DFT results

r2SCAN+SOC run on CaIr2Si [I41/amd] finished: N(E) within ~0.4 eV of EF = 0.434 states/eV per atom
SG4 run on TaNi₇ [#187], neutral interstitial N atom (Nᵢ), 24-atom cell finished: N(E) within ~0.4 eV of EF = 1.156 states/eV per atom
GGA-PBEsol run on TiRuCoGe [F-43m], neutral Ge-on-Co antisite, 32-atom cell finished: N(E) within ~0.4 eV of EF = 0.586 states/eV per atom, maximum site-projected spin moment = 0.947 μB
GGA-PBEsol run on Hf₂MnPd₉ [#123], Sc atom occupying a Hf lattice site (Sc_Hf), 1 in 4 finished: N(E) within ~0.4 eV of EF = 0.620 states/eV per atom, spin polarization around the Fermi energy = 12.34 %, total spin magnetic moment of the cell = 8.271 μB, maximum site-projected spin moment = 3.970 μB
GGA-PBEsol run on Ca₂IrRh₃ [#166], Pt atom occupying an Ir lattice site (Pt_Ir), 1 in 4 finished: N(E) within ~0.4 eV of EF = 1.051 states/eV per atom
HSE06 hybrid DFT run on SrPt₂CuSi₂ [#164], As atom occupying a Si lattice site (As_Si), 1 in 8 finished: N(E) within ~0.4 eV of EF = 0.275 states/eV per atom
HSE06 hybrid DFT run on TiCu₅ [#216] finished: N(E) within ~0.4 eV of EF = 0.431 states/eV per atom, G_VRH = 61.36 GPa, isotropic Young's modulus in the Voigt–Reuss–Hill (VRH) scheme = 160.0 GPa, stiffness matrix element C11 = 205.4 GPa, stiffness matrix element C12 = 101.5 GPa, stiffness matrix element C44 = 68.58 GPa
N12 run on Pt₂Pd₅ [#12], neutral vacant Pt site (Va_Pt), 28-atom cell finished: N(E) within ~0.4 eV of EF = 1.700 states/eV per atom
GGA-PBEsol run on Heusler ScAg₂In finished: N(E) within ~0.4 eV of EF = 0.388 states/eV per atom
DFT-LDA run on Sc₈As₄S₃ [#12], In atom occupying a Sc lattice site (In_Sc) (next to 3 As and 2 S), 12.5% In finished: N(E) within ~0.4 eV of EF = 0.389 states/eV per atom
HSE06 hybrid DFT run on Mg₄AlSn [#123] finished: N(E) within ~0.4 eV of EF = 0.291 states/eV per atom
MS0 run on Ta2NbCN2 [P3m1], W substituting for Nb, 1 in 4 finished: N(E) within ~0.4 eV of EF = 0.359 states/eV per atom